PBE gives ordered KBr0.5I0.5 in P4/mmm a mean atomic volume of 37.0 Å3/atom.

PBEsol predicts that CdZn5S6 in R3m (uniaxially strained by +1% along [0001]) has a mean atomic volume of 20.2 Å3/atom.

PBE+U gives EuGeN2 in Cmce a mean atomic volume of 15.4 Å3/atom.

PBE predicts that ordered AlP0.5As0.5 in Pmn21 has a mean atomic volume of 22.2 Å3/atom.

PBE gives Cs2AgAsCl6 in P4/mmm (at 6 GPa) a mean atomic volume of 25.3 Å3/atom.

PBE predicts that MnPdPtNi in Pmmm (at 8 GPa) has a mean atomic volume of 13.3 Å3/atom.

optB88-vdW gives NaFeAs (sodium iron arsenide) in P4/nmm a mean atomic volume of 17.4 Å3/atom.

SevenNet-0 (machine-learned potential) predicts that La2NiIn5Ga5 in I-4m2 ((001) biaxial strain, ε = +1.6%) has a mean atomic volume of 24.1 Å3/atom.

GFN1-xTB (tight binding) predicts that Ag8S in F-43m has a mean atomic volume of 21.0 Å3/atom.

PBE+D3 gives InBP2 in R3m (at 3 GPa) a mean atomic volume of 17.6 Å3/atom.

PET-MAD-S 1.6 (machine-learned potential) predicts that TaNbC2 in P-6m2 (-0.75% biaxial strain in the (0001) plane) has a mean atomic volume of 11.5 Å3/atom.

PBEsol predicts that TiMoRu3Co3 in P4mm (at 2 GPa) has a mean atomic volume of 12.4 Å3/atom.